Relaxed structures from a DFT study of interstitial O near the interface of amorphous Al2O3 on amorphous In3GaZn2O8

They can include metastable forms and reference structures, such as a clean host or a free molecule. Learned potentials proposed many of the starting structures, and made any amorphous part.

A periodic cell (Al52Ga10In30O159Zn20, charge +2), relaxed in r2SCAN:
271
Lattice="11 0 0 0 11 0 0 0 26.1985" pbc="T T T"
O 0.348 10.081 0.22
In 8.273 3.503 0.328
O 7.539 9.445 0.26
In 2.544 3.717 0.61
O 5.55 7.126 0.65
Zn 6.901 0.2 0.798
Zn 3.582 0.303 0.768
O 5.963 3.172 1.133
O 9.227 5.146 1.061
Ga 5.723 5.225 1.055
In 3.484 7.43 1.145
In 9.403 9.142 1.095
O 1.337 7.747 1.204
In 0.054 6.083 1.347
O 3.835 5.193 1.427
Zn 0.05 2.329 1.583
O 9.176 2.253 1.707
O 3.275 9.646 1.765
O 3.285 1.993 1.901
Zn 1.331 9.724 1.987
O 1.062 3.869 2.23
O 5.844 0.077 2.435
O 9.436 7.49 2.409
O 0.861 0.75 2.608
O 8.85 10.537 2.584
Zn 8.435 5.742 2.718
In 5.33 2.087 2.751
O 6.522 5.599 2.762
O 3.975 7.206 3.242
Zn 4.035 5.092 3.418
Ga 2.347 1.55 3.478
Zn 8.856 2.734 3.513
Ga 10.314 0.066 3.561
O 0.556 6.456 3.631
In 4.242 9.472 3.609
O 0.215 9.401 3.669
O 7.159 1.967 3.935
O 9.444 4.501 4.078
Ga 10.183 7.693 4.111
In 7.238 10.706 4.132
O 4.673 3.454 4.151
In 0.651 4.364 4.197
O 3.535 0.378 4.312
Zn 2.31 7.081 4.334
O 6.098 8.952 4.295
In 6.252 6.888 4.508
O 10.048 1.526 4.608
O 1.756 2.571 4.908
O 2.583 5.226 4.851
O 8.46 7.109 4.989
O 2.886 8.718 5.237
Zn 1.119 9.455 5.43
O 8.843 10.19 5.535
In 6.24 2.893 5.584
O 6.688 5.016 5.656
O 10.803 8.022 5.912
O 6.347 0.537 5.999
In 8.758 5.064 6.019
Zn 4.301 0.571 6.067
O 10.943 4.399 6.305
O 5.063 6.942 6.282
In 9.091 1.099 6.425
In 2.996 3.933 6.358
Zn 1.123 1.569 6.484
O 4.477 2.452 6.632
O 8.065 3.011 6.717
In 8.819 8.427 6.774
O 0.983 10.687 6.867
In 3.872 8.331 7.137
O 0.861 4.903 7.246
Zn 5.759 5.499 7.325
O 10.554 2.236 7.394
Zn 0.299 6.783 7.358
O 9.343 6.386 7.608
O 4.28 10.364 7.634
O 2.13 2.612 7.82
O 1.801 7.906 7.925
O 7.15 8.75 7.95
In 6.446 10.783 7.995
O 4.097 4.725 8.137
O 8.399 0.595 8.349
Ga 0.916 9.587 8.306
In 4.039 2.535 8.74
In 7.789 2.804 8.835
O 10.168 9.144 8.799
O 5.981 1.724 8.925
O 6.799 4.864 8.882
In 0.411 3.126 9.1
Zn 8.621 5.606 9.258
O 4.379 8.067 9.251
O 9.437 3.868 9.709
Zn 2.314 7.568 9.851
In 6.576 8.171 9.89
O 1.842 9.717 9.896
In 4 10.125 9.909
O 3.373 1.1 10.114
O 10.934 1.273 10.096
In 4.817 5.23 10.088
In 9.265 0.084 10.169
O 6.135 10.219 10.168
O 1.889 3.782 10.391
O 8.512 7.211 10.39
Ga 10.16 8.074 10.365
O 0.539 6.914 10.565
Zn 1.558 0.514 10.663
O 4.678 3.278 10.748
Zn 5.979 1.624 10.932
O 7.983 1.677 10.862
O 3.211 6.353 11.081
O 6.024 6.535 11.158
O 9.86 9.547 11.518
Ga 3.039 2.789 11.588
In 1.431 5.34 11.843
In 9.171 2.997 11.899
O 3.773 9.564 12.039
Zn 7.876 6.431 12.146
O 2.061 1.369 12.311
In 4.509 7.49 12.337
O 10.848 3.997 12.389
O 7.909 4.57 12.572
O 5.319 1.242 12.693
O 6.255 8.602 12.706
O 2.922 4.127 12.857
Zn 5.512 10.364 12.86
O 9.999 1.396 13.255
Ga 9.921 9.01 13.306
O 8.704 7.606 13.474
Ga 0.808 1.46 13.611
O 0.621 8.404 13.711
In 2.454 9.481 13.654
O 0.888 5.696 13.976
O 3.39 7.541 14.015
Al 10.945 4.25 14.121
Ga 5.889 2.09 14.204
O 5.674 3.93 14.239
Al 7.519 4.259 14.272
O 7.708 2.446 14.414
Zn 3.839 4.513 14.405
In 7.147 8.515 14.612
O 1.315 10.976 14.569
O 0.913 2.914 14.725
O 6.35 10.472 14.676
O 9.401 9.948 14.829
Al 0.739 7.112 14.931
O 9.417 4.539 14.955
In 9.12 1.097 15.202
O 7.269 5.749 15.339
O 3.057 9.409 15.716
O 10.193 7.276 15.84
O 5.236 1.599 15.914
O 4.041 5.797 15.922
Al 8.969 5.979 15.936
Al 3.629 7.659 15.869
O 5.612 7.711 15.95
O 1.901 6.901 16.209
Al 6.123 0.087 16.296
O 2.996 3.554 16.269
Al 9.761 8.98 16.32
Al 1.814 10.549 16.273
Al 5.765 5.883 16.398
Al 1.207 2.666 16.487
O 8.072 8.499 16.636
O 10.368 2.087 16.669
Al 2.357 5.217 16.701
O 7.808 0.426 16.783
O 2.042 1.172 16.874
Al 4.53 2.898 16.947
O 0.28 9.742 16.938
O 0.629 4.331 17.05
O 5.736 4.203 17.21
Al 9.764 3.583 17.43
O 5.481 9.873 17.402
O 8.88 5.165 17.504
Al 6.527 8.304 17.501
O 8.028 2.897 17.848
O 3.835 7.781 17.863
O 6.616 6.433 17.97
Al 7.258 4.476 18.114
O 2.576 10.284 18.213
Al 7.902 1.238 18.351
O 4.194 2.058 18.439
Al 4.073 9.432 18.358
O 2.529 5.327 18.453
Al 2.531 1.16 18.705
Al 0.819 9.641 18.677
O 1.408 2.588 18.82
Al 2.696 6.987 18.952
Al 1.099 4.385 19.094
O 6.455 0.625 19.177
O 10.177 3.511 19.216
O 1.308 8.018 19.165
O 6.812 8.578 19.256
O 10.13 9.11 19.271
O 9.312 0.898 19.373
O 0.023 5.764 19.493
O 0.769 0.219 19.577
Al 10.87 1.865 19.56
Al 7.198 6.846 19.697
Al 5.057 1.58 19.947
O 7.489 4.776 19.873
Al 10.647 7.464 19.912
Al 9.411 5.054 20.01
O 8.911 6.835 20.062
O 4.513 9.397 20.151
Al 6.363 10.027 20.303
Al 9.458 10.367 20.271
O 3.345 0.916 20.39
O 3.416 6.812 20.547
O 5.888 2.88 20.941
O 1.83 4.319 20.892
O 5.915 6.432 20.879
O 7.954 10.227 21.093
O 0.411 1.915 21.298
Al 6.108 4.68 21.312
Al 4.799 7.799 21.308
O 5.552 0.406 21.401
Al 0.928 0.2 21.476
Al 3.779 10.529 21.48
Al 2.93 5.512 21.623
O 0.147 7.447 21.632
O 2.073 9.848 21.564
O 9.787 4.648 21.695
O 10.397 10.392 21.747
O 6.134 8.815 21.984
Al 1.373 3.101 22.087
O 4.343 4.594 22.201
Al 6.444 1.738 22.263
Al 1.703 8.18 22.41
Al 0.101 5.755 22.566
O 3.603 8.258 22.614
O 8.128 2.207 22.698
Al 7.548 9.539 22.664
O 7.16 4.821 22.824
O 1.873 6.32 22.784
Al 8.745 3.956 22.95
O 2.762 2.399 22.987
O 0.668 4.061 23.332
O 3.963 10.905 23.303
O 0.99 0.42 23.446
Al 10.437 9.976 23.439
Al 4.118 3.412 23.508
O 8.97 8.873 23.484
O 7.031 0.017 23.633
O 5.566 2.392 23.681
Al 2.633 0.858 23.884
O 9.943 5.946 23.876
O 0.736 8.803 23.885
O 4.987 6.398 24.108
Al 8.383 1.28 24.234
Al 6.543 5.733 24.239
Al 4.11 7.858 24.238
Al 5.377 10.746 24.363
Al 9.243 7.383 24.47
O 9.795 0.273 24.578
O 9.308 3.426 24.588
O 5.345 9.052 24.846
Al 0.025 3.908 24.942
O 7.541 7.085 24.863
Al 0.499 0.618 25.341
O 3.982 3.377 25.289
O 2.79 8.008 25.381
O 2.322 0.631 25.562
Al 5.655 2.566 25.587
O 6.574 4.576 25.576
O 7.43 1.747 25.659
Al 1.013 8.421 25.653
O 5.157 0.734 25.829
O 0.418 2.35 25.829
Al 6.519 8.17 25.848
O 10.249 7.777 25.869
O 0.999 4.971 25.976

A periodic cell (Al52Ga10In30O159Zn20, charge +2), relaxed in r2SCAN:
271
Lattice="11 0 0 0 11 0 0 0 26.1985" pbc="T T T"
O 0.357 10.125 0.206
In 8.29 3.507 0.312
O 7.536 9.464 0.251
In 2.547 3.772 0.614
O 5.584 7.129 0.628
Zn 6.875 0.198 0.832
Zn 3.561 0.375 0.777
Ga 5.743 5.241 1.047
O 9.239 5.172 1.028
In 3.508 7.47 1.11
In 9.398 9.169 1.1
O 5.982 3.185 1.15
O 1.357 7.784 1.184
O 3.865 5.224 1.418
In 0.078 6.11 1.377
Zn 0.052 2.456 1.564
O 9.183 2.271 1.713
O 3.284 9.709 1.748
O 3.301 2.063 1.922
Zn 1.346 9.749 1.958
O 1.047 3.978 2.25
O 9.398 7.525 2.415
O 5.832 0.103 2.481
O 0.862 0.836 2.55
O 8.834 10.567 2.587
Zn 8.447 5.739 2.703
In 5.343 2.132 2.792
O 6.516 5.618 2.789
O 3.976 7.293 3.178
Zn 4.143 5.177 3.402
Ga 10.337 0.143 3.474
Ga 2.333 1.587 3.466
Zn 8.861 2.739 3.528
O 0.545 6.553 3.591
O 0.226 9.477 3.632
In 4.276 9.51 3.585
O 7.166 1.983 3.968
O 9.424 4.514 4.028
Ga 10.162 7.766 4.112
O 4.729 3.52 4.204
In 0.625 4.478 4.244
Zn 2.31 7.141 4.236
In 7.243 10.725 4.176
O 3.5 0.409 4.324
O 6.109 8.961 4.328
O 10.039 1.508 4.622
In 6.4 6.908 4.563
O 2.652 5.293 4.73
O 1.729 2.601 4.897
O 8.52 7.14 5.027
O 2.92 8.726 5.22
Zn 1.159 9.509 5.379
In 6.296 2.931 5.636
O 8.758 10.166 5.628
O 6.865 5.032 5.768
O 10.815 8.124 5.89
O 6.275 0.575 6.003
Zn 4.271 0.62 6.078
In 8.998 4.989 6.067
In 2.957 3.943 6.198
O 0.19 4.867 6.28
O 5.158 6.897 6.31
In 9.158 1.043 6.468
Zn 1.127 1.606 6.502
O 4.475 2.568 6.671
O 8.142 2.966 6.756
In 8.863 8.4 6.864
O 1.05 10.7 6.855
Zn 0.409 6.606 7.026
In 3.872 8.269 7.099
Zn 5.993 5.61 7.41
O 10.583 2.119 7.481
O 4.253 10.332 7.606
O 9.375 6.406 7.653
O 2.118 2.772 7.78
O 1.763 7.844 7.833
O 3.089 5.521 7.928
O 7.152 8.719 8.037
In 6.409 10.743 7.97
Ga 0.926 9.509 8.242
O 8.365 0.53 8.362
O 4.282 4.867 8.37
In 3.985 2.486 8.748
O 10.169 9.149 8.804
O 5.958 1.707 8.873
In 7.814 2.718 8.859
O 6.832 4.82 8.968
In 0.397 3.04 9.146
O 4.352 8.031 9.244
Zn 8.706 5.589 9.277
Zn 2.471 7.073 9.547
O 9.445 3.83 9.708
O 1.755 9.749 9.853
In 3.878 10.056 9.869
In 6.625 8.222 10.002
In 9.309 0.001 10.13
O 3.278 1.069 10.088
O 6.022 10.256 10.168
Ga 10.295 8.014 10.336
O 10.831 1.358 10.359
O 1.921 3.676 10.402
In 5.105 5.066 10.4
O 8.606 7.191 10.42
O 0.664 6.816 10.499
Zn 1.461 0.452 10.709
O 4.707 3.123 10.746
Zn 5.997 1.402 10.884
O 7.977 1.587 10.855
O 3.344 6.204 11.084
O 6.137 6.576 11.273
O 9.938 9.486 11.503
Ga 3.058 2.646 11.605
In 1.497 5.266 11.839
In 9.244 2.883 11.856
O 3.727 9.569 12.034
Zn 8.02 6.349 12.154
In 4.483 7.526 12.307
O 2.08 1.246 12.367
O 10.865 3.981 12.37
O 7.929 4.48 12.514
O 5.261 1.244 12.688
O 6.229 8.673 12.666
O 2.954 4.02 12.848
Zn 5.428 10.379 12.897
O 9.998 1.378 13.3
Ga 9.926 8.986 13.294
O 8.691 7.595 13.475
Ga 0.808 1.418 13.641
O 0.615 8.357 13.701
In 2.419 9.469 13.655
O 0.937 5.647 13.977
O 3.388 7.533 13.999
Al 10.955 4.219 14.1
Ga 5.874 2.085 14.192
O 5.677 3.926 14.179
Al 7.533 4.224 14.231
O 7.688 2.418 14.437
Zn 3.833 4.479 14.405
In 7.135 8.515 14.582
O 1.263 10.927 14.605
O 0.916 2.888 14.731
O 6.331 10.467 14.674
O 9.39 9.92 14.815
O 9.416 4.532 14.899
Al 0.744 7.071 14.919
In 9.108 1.075 15.22
O 7.265 5.717 15.305
O 3.056 9.394 15.711
O 10.194 7.242 15.821
O 5.22 1.591 15.906
O 4.04 5.778 15.903
Al 8.963 5.95 15.905
Al 3.629 7.644 15.854
O 5.613 7.695 15.926
O 1.903 6.886 16.204
Al 6.109 0.082 16.296
O 2.991 3.538 16.271
Al 9.761 8.946 16.3
Al 1.807 10.518 16.293
Al 5.769 5.862 16.371
Al 1.2 2.649 16.499
O 8.07 8.476 16.616
O 10.361 2.074 16.68
Al 2.354 5.202 16.696
O 7.793 0.407 16.79
O 2.033 1.15 16.88
O 0.267 9.71 16.949
Al 4.521 2.88 16.953
O 0.622 4.317 17.056
O 5.733 4.183 17.193
Al 9.757 3.563 17.448
O 5.475 9.857 17.392
O 8.87 5.136 17.471
Al 6.527 8.288 17.484
O 8.021 2.875 17.861
O 3.837 7.764 17.852
O 6.616 6.415 17.95
Al 7.254 4.459 18.103
O 2.568 10.258 18.211
Al 7.893 1.217 18.36
O 4.186 2.035 18.442
O 2.528 5.314 18.447
Al 4.072 9.415 18.353
Al 2.517 1.138 18.712
Al 0.81 9.622 18.688
O 1.4 2.577 18.816
Al 2.698 6.975 18.943
Al 1.099 4.376 19.093
O 6.446 0.601 19.185
O 10.166 3.5 19.233
O 1.305 7.998 19.166
O 6.81 8.562 19.242
O 10.133 9.098 19.297
O 9.309 0.883 19.379
O 0.018 5.746 19.505
O 0.772 0.214 19.574
Al 10.866 1.854 19.563
Al 7.195 6.83 19.681
O 7.487 4.76 19.864
Al 10.645 7.448 19.919
Al 5.044 1.554 19.951
Al 9.405 5.044 20.029
O 8.906 6.821 20.055
O 4.512 9.381 20.146
Al 6.361 10.003 20.305
Al 9.454 10.358 20.286
O 3.337 0.891 20.395
O 3.424 6.8 20.535
O 5.881 2.86 20.936
O 1.838 4.311 20.884
O 5.914 6.414 20.861
O 7.949 10.217 21.099
O 0.413 1.915 21.297
Al 6.097 4.666 21.301
Al 4.804 7.784 21.293
O 5.539 0.382 21.411
Al 0.928 0.2 21.479
Al 3.771 10.499 21.496
Al 2.938 5.503 21.612
O 0.142 7.435 21.639
O 2.059 9.839 21.562
O 9.762 4.667 21.73
O 10.393 10.403 21.757
O 6.146 8.789 21.969
Al 1.381 3.098 22.085
O 4.346 4.584 22.195
Al 6.423 1.721 22.261
Al 1.701 8.178 22.409
Al 0.125 5.757 22.571
O 3.615 8.281 22.591
O 8.114 2.166 22.697
Al 7.55 9.516 22.668
O 7.149 4.799 22.811
O 1.899 6.33 22.771
Al 8.708 3.897 22.924
O 2.771 2.399 22.979
O 0.691 4.076 23.319
O 3.948 10.901 23.324
O 0.986 0.424 23.454
Al 4.121 3.412 23.513
O 8.984 8.87 23.486
Al 10.449 9.991 23.453
O 7.02 10.992 23.642
O 5.562 2.379 23.685
Al 2.625 0.874 23.893
O 0.74 8.805 23.882
O 10.082 5.967 23.968
O 5.004 6.411 24.077
Al 8.344 1.23 24.236
Al 6.551 5.729 24.227
Al 4.123 7.869 24.215
Al 5.367 10.751 24.381
Al 9.282 7.386 24.483
O 9.787 0.286 24.58
O 9.286 3.495 24.568
O 7.569 7.075 24.84
O 5.362 9.051 24.832
Al 10.989 4.041 24.916
O 3.991 3.395 25.293
Al 0.478 0.689 25.352
O 2.806 8.038 25.358
O 2.304 0.729 25.577
Al 5.661 2.582 25.598
O 6.572 4.572 25.567
Al 1.019 8.449 25.65
O 7.428 1.751 25.661
O 5.156 0.745 25.845
O 0.367 2.432 25.808
Al 6.547 8.172 25.825
O 10.251 7.824 25.889
O 1.025 5.028 25.978

A periodic cell (Al52Ga10In30O159Zn20), relaxed in r2SCAN:
271
Lattice="11 0 0 0 11 0 0 0 26.1985" pbc="T T T"
O 7.549 9.468 0.247
O 0.336 10.078 0.214
In 8.23 3.506 0.394
In 2.541 3.733 0.619
O 5.536 7.157 0.606
Zn 3.577 0.331 0.745
Zn 6.926 0.236 0.772
O 9.238 5.174 0.953
Ga 5.716 5.259 1.033
O 5.962 3.171 1.14
In 3.465 7.445 1.1
In 9.408 9.118 1.084
O 1.319 7.741 1.153
O 3.839 5.208 1.399
In 0.094 6.032 1.396
Zn 0.041 2.377 1.629
O 9.171 2.203 1.681
O 3.268 9.669 1.715
O 3.271 2.028 1.873
Zn 1.333 9.703 1.987
O 1.03 3.952 2.244
O 5.869 0.068 2.401
O 9.477 7.473 2.384
O 0.867 0.765 2.603
O 8.893 10.491 2.615
O 6.543 5.623 2.712
Zn 8.47 5.719 2.664
In 5.309 2.075 2.775
O 3.986 7.238 3.157
Zn 4.094 5.155 3.405
Ga 2.351 1.558 3.463
Zn 8.866 2.686 3.508
In 4.331 9.496 3.509
Ga 10.353 0.046 3.59
O 0.61 6.506 3.596
O 0.272 9.4 3.685
O 7.149 1.94 3.911
O 9.42 4.483 3.94
Ga 10.211 7.701 4.109
In 7.289 10.694 4.147
O 3.663 0.461 4.206
O 4.696 3.5 4.166
In 0.642 4.436 4.275
Zn 2.366 7.145 4.299
O 6.157 8.933 4.255
In 6.4 6.867 4.504
O 10.036 1.496 4.631
O 2.647 5.299 4.833
O 1.778 2.602 4.868
O 8.521 7.11 4.961
O 3.031 8.801 5.137
Zn 1.211 9.38 5.479
In 6.288 2.847 5.598
O 6.811 4.954 5.63
O 8.865 10.153 5.585
O 10.826 7.999 5.914
Zn 4.329 0.527 6.011
O 6.373 0.503 5.993
In 8.896 4.918 5.99
In 3.126 3.929 6.23
O 0.01 4.717 6.242
O 5.176 6.878 6.228
In 9.162 1.028 6.506
Zn 1.099 1.692 6.482
O 4.491 2.386 6.609
O 8.09 2.921 6.746
In 8.844 8.37 6.808
O 1.054 10.752 6.809
Zn 0.201 6.41 7.067
In 4.119 8.362 7.051
Zn 5.882 5.438 7.3
O 10.569 2.043 7.549
O 1.982 8.285 7.507
O 9.235 6.359 7.609
O 4.33 10.376 7.61
O 2.099 2.86 7.755
O 7.118 8.739 7.937
In 6.454 10.795 8.021
O 4.194 4.691 8.072
O 1.694 6.983 8.147
Ga 0.879 9.693 8.269
O 8.38 0.55 8.435
In 3.987 2.528 8.699
O 10.193 9.114 8.789
O 5.954 1.731 8.937
In 7.792 2.785 8.858
O 6.816 4.814 8.926
In 0.376 3.017 9.143
O 4.391 8.044 9.215
Zn 8.612 5.592 9.271
O 9.438 3.859 9.76
In 6.558 8.155 9.886
O 1.795 9.628 9.879
In 3.966 10.091 9.865
O 3.252 1.042 9.975
In 4.79 5.228 10.035
Zn 2.238 7.552 9.98
O 6.098 10.2 10.198
In 9.223 0.108 10.27
O 10.879 1.298 10.37
O 1.799 3.776 10.44
O 8.499 7.211 10.403
Ga 10.151 8.071 10.368
Zn 1.526 0.438 10.719
O 4.594 3.265 10.721
O 0.504 6.972 10.833
Zn 5.934 1.679 10.934
O 7.938 1.709 10.919
O 3.211 6.314 11.109
O 6.017 6.494 11.146
O 9.824 9.529 11.549
Ga 2.98 2.81 11.597
In 9.208 2.992 11.91
In 1.405 5.334 11.924
O 3.736 9.518 12.002
Zn 7.862 6.418 12.155
O 2.121 1.333 12.341
In 4.514 7.463 12.33
O 10.831 4.01 12.505
O 5.308 1.229 12.688
O 7.957 4.571 12.658
O 6.261 8.568 12.697
Zn 5.531 10.345 12.769
O 2.889 4.115 12.89
O 10.015 1.389 13.298
Ga 9.925 8.958 13.322
O 8.705 7.562 13.523
Ga 0.835 1.448 13.615
In 2.463 9.456 13.647
O 0.622 8.381 13.768
O 3.4 7.529 14.02
O 0.905 5.658 14.099
Ga 5.891 2.032 14.21
Al 10.955 4.217 14.236
O 5.666 3.882 14.26
Al 7.493 4.214 14.319
Zn 3.838 4.478 14.413
O 7.704 2.413 14.459
In 7.14 8.535 14.598
O 1.318 10.946 14.565
O 6.343 10.48 14.67
O 0.929 2.862 14.776
O 9.393 9.921 14.838
Al 0.739 7.105 14.994
In 9.149 1.078 15.221
O 9.451 4.461 15.156
O 7.271 5.697 15.386
O 3.074 9.401 15.721
O 5.242 1.582 15.938
O 4.037 5.783 15.917
O 10.196 7.263 15.897
Al 3.638 7.651 15.865
O 5.615 7.694 15.942
Al 8.951 5.99 16.002
Al 6.137 0.073 16.296
O 3.002 3.541 16.296
O 1.92 6.922 16.256
Al 9.754 8.972 16.336
Al 1.821 10.531 16.262
Al 5.751 5.87 16.412
Al 1.228 2.646 16.544
O 8.068 8.465 16.639
O 10.386 2.057 16.72
Al 2.359 5.212 16.697
O 7.823 0.4 16.792
O 2.071 1.143 16.874
O 0.283 9.736 16.934
Al 4.529 2.879 16.963
O 0.635 4.344 17.023
O 5.715 4.196 17.237
Al 9.76 3.616 17.343
O 5.485 9.86 17.397
Al 6.517 8.289 17.498
O 8.871 5.202 17.59
O 8.023 2.908 17.798
O 3.854 7.766 17.872
O 6.591 6.431 17.978
Al 7.243 4.47 18.127
O 2.58 10.267 18.223
Al 7.899 1.255 18.336
Al 4.077 9.421 18.351
O 4.189 2.047 18.457
O 2.53 5.322 18.452
Al 2.529 1.145 18.711
Al 0.823 9.644 18.673
O 1.415 2.599 18.764
Al 2.688 6.985 18.945
Al 1.078 4.4 19.075
O 6.452 0.64 19.161
O 10.186 3.525 19.157
O 1.308 8.027 19.167
O 6.802 8.58 19.251
O 10.128 9.124 19.262
O 9.303 0.913 19.362
O 0.019 5.791 19.442
O 0.771 0.24 19.541
Al 10.861 1.881 19.505
Al 7.185 6.848 19.7
O 7.469 4.768 19.878
Al 9.409 5.071 19.927
Al 10.637 7.472 19.91
Al 5.053 1.582 19.968
O 8.896 6.845 20.037
O 4.506 9.398 20.142
Al 6.351 10.035 20.289
Al 9.447 10.383 20.256
O 3.32 0.92 20.404
O 3.401 6.816 20.549
O 1.806 4.337 20.889
O 5.902 6.432 20.875
O 5.885 2.872 20.961
O 7.942 10.246 21.071
O 0.409 1.936 21.248
Al 6.107 4.674 21.314
Al 4.793 7.803 21.301
Al 0.924 0.223 21.45
O 5.539 0.404 21.381
O 2.046 9.852 21.536
Al 3.76 10.517 21.476
O 9.807 4.665 21.615
Al 2.91 5.524 21.633
O 0.115 7.465 21.626
O 10.384 10.429 21.727
O 6.133 8.823 21.972
Al 1.335 3.122 22.078
O 4.33 4.603 22.194
Al 6.479 1.712 22.291
Al 1.67 8.182 22.387
Al 0.075 5.78 22.516
O 3.589 8.296 22.587
O 8.143 2.3 22.671
Al 7.527 9.595 22.656
O 7.153 4.868 22.823
O 1.851 6.325 22.796
O 2.731 2.434 22.986
Al 8.79 4.101 22.957
O 0.6 4.062 23.327
O 3.947 10.931 23.287
O 0.979 0.45 23.413
Al 10.417 10.013 23.423
Al 4.11 3.421 23.497
O 8.946 8.91 23.469
O 7 0.098 23.565
O 5.555 2.406 23.674
O 9.788 5.898 23.768
Al 2.615 0.881 23.863
O 0.719 8.835 23.86
O 4.964 6.438 24.073
Al 8.51 1.508 24.245
Al 6.512 5.764 24.232
Al 4.103 7.907 24.212
Al 5.377 10.801 24.336
Al 9.208 7.388 24.422
O 9.801 0.328 24.564
O 9.305 3.358 24.585
O 7.513 7.115 24.842
O 5.348 9.1 24.816
Al 0.028 3.864 24.962
O 3.971 3.392 25.279
O 2.779 8.044 25.345
Al 0.497 0.615 25.355
O 2.313 0.624 25.537
O 7.424 1.782 25.637
Al 5.648 2.588 25.579
O 6.549 4.596 25.566
Al 0.989 8.424 25.623
O 5.151 0.763 25.815
O 10.235 7.78 25.794
Al 6.512 8.213 25.828
O 0.428 2.34 25.857
O 0.998 4.965 25.949
